gaseous Al(allyl), name: (allyl)aluminium | B2GP-PLYP-D3(BJ)//ωB97X-D3(BJ) (remark: not checked against measurements) | VIE: 8.04 eV | IP_ad (cation rearranges during geometry optimization): 7.51 eV
amorphous multicomponent oxide with In, Ga and Zn cations in a mole ratio of 1:3:6, O atom (bonded to 2 Ga and 2 Zn; 2.53 Å from the defect) at interstitial H (charge +1; as a hydroxyl; nearest metals Zn at 2.4 Å, Ga at 2.4 Å, Ga at 2.5 Å, Ga at 2.5 Å and Zn at 2.6 Å) | r2SCAN meta-GGA (remark: not checked against measurements; a learned potential made the glass; includes a lasting rearrangement of the glass; without the cell's charged background, about 0.2 eV higher per unit of positive charge; with the core hole its sign may differ) | O 1s binding energy shift in the initial-state approximation, relative to the O mean in the pristine film: 0.17 eV | initial-state O 1s core-level binding energy shift relative to the same atom in the defect-free structure: -0.23 eV
monoclinic hafnia, Ir_i, net spin 1 μB at charge 0 and 0 μB at charge -1, in a metastable form at charge 0 | r2SCAN meta-GGA (remark: one charge is never the lowest (negative U); the carrier changes its orbital on the way; the host also self-traps holes; from an extrapolated curve; such barriers missed their lab check, and real ones can be far lower) | classical hole capture barrier at charge -1 from the configuration coordinate diagram: 0.65 eV
aqueous oxidation of the Si-H bond of Si(OSiH3)2(SiH3)-H (a cluster model of silicon's native oxide) by H2O2, 3 further explicit waters, etchant at 1 mol/L, multistep oxidation | LC-ωPBE-D3(BJ)/SMD//B3LYP-D4 (remark: this method missed its lab check; in ωB97M-V/SMD it lies below a neighboring minimum, so is no barrier from that side) | activation free energy ΔG‡ from the isolated reactants to TS1 at 25 °C (H transfer with formation of the Si-O bond): 64.0 kJ/mol
gallium(III) nitride, Rh_Ga, net spin 1 μB at charge +1 and 2 μB at charge 0 | HISS (remark: from an extrapolated curve; such barriers missed their lab check, and real ones can be far lower) | electron capture barrier Eb (classical, CCD, initial charge state q = +1): 1.18 eV | classical hole capture barrier at charge 0 from the configuration coordinate diagram: 0.35 eV
reaction Mo(N(CH3)2)4* → Mo(CH3NCH2)(N(CH3)2)3* + H* on Mo(111) | optB88-vdW//rev-vdW-DF2 (remark: the same calculation in rev-vdW-DF2 missed its lab check) | activation barrier relative to the adsorbed reactant: 0.33 eV | energy of the activated complex relative to the reactant in the gas phase: -3.25 eV
Si adatom on the Si-terminated C54 TiSi2(011) surface, top atoms shifted to the lowest form found in the cut's own cell, with a the shortest axis and c the longest | DFT (PBEsol) (remark: the same calculation in r2SCAN missed its lab check on pure metals' adatoms; its lowest form is Si vacancy plus 2 × Si adatom; a lower path may exist; this form of the face wouldn't be stable in equilibrium) | energy barrier to migration parallel to [-100]: 0.91 eV | migration barrier along [-100] relative to the lowest metastable state on the path: 0.81 eV | diffusion barrier Em perpendicular to [-100]: 1.10 eV | energy barrier for migration transverse to [-100] from the lowest metastable minimum on the path: 1.00 eV
surface dissociation step CH3N(CH2)CH2CHN(CH3)CH3* + * → CH3N(CH2)CH2CHN(CH2)CH3* + H* on Co/Si-terminated CoSi(100) | r2SCAN+rVV10//rev-vdW-DF2 (remark: not checked against measurements; the slab's lower magnetic state isn't used) | reaction energy at infinite separation of the adsorbed species: 0.43 eV
Mo2Hf in Fd-3m, no. 227, averaged over orientations, single crystal with fully diffuse surfaces | RPBE + a Boltzmann size-effect model (remark: not checked against measurements; its bulk resistivity comes from a calculation that missed its lab check) | 295 K resistivity of a square nanowire, 5 nm × 5 nm cross-section: 36.7 μΩ·cm | 295 K resistivity of a square nanowire, 10 nm × 10 nm cross-section: 24.6 μΩ·cm | 295 K resistivity of a square nanowire, 20 nm × 20 nm cross-section: 18.4 μΩ·cm | 295 K resistivity of a square nanowire, 50 nm × 50 nm cross-section: 14.9 μΩ·cm
H3PO4-induced splitting of Si(OH)3-OSiH3 (SiO2 model cluster) at its Si–O bond under aqueous conditions, 3 further explicit waters, etchant at 1 mol/L, associative path | r2SCAN-D4/SMD//B3LYP-D4 (remark: this method missed its lab check; the change with temperature is unreliable) | log10 of the Eyring rate constant per bond (s⁻¹) at 80 °C and 1 M etchant: 1.4 | log10 of the Eyring rate constant per bond (s⁻¹) at 160 °C and 1 M etchant: 1.5
corundum (aluminum oxide), Hf_Al, neutral, 1 unpaired electron | HSE06 (partly with r2SCAN force constants) + T-matrix (remark: not checked against measurements; leaves out scattering by the defect's spin or reorientation; the force constants are rough) | resonant frequency of phonon–defect scattering: 2.9 THz
surface reaction CH2NH_ads → CH2N_ads + H_ads on tetragonal MoSi2(110) terminated by both Mo and Si atoms | harmonic transition-state theory on rev-vdW-DF2 (remark: this method missed its lab check on barriers) | log10(k1/s⁻¹), forward step, T = 200 °C: 0.0 | log10(k1/s⁻¹), forward step, T = 300 °C: 2.4 | log10(k1/s⁻¹), forward step, T = 400 °C: 4.1 | log10 of the reverse reaction rate per site in s⁻¹ at unit coverages and 300 °C: 0.1 | log10 of the probability of reaction per surface impingement from the gas at 300 °C: 0.0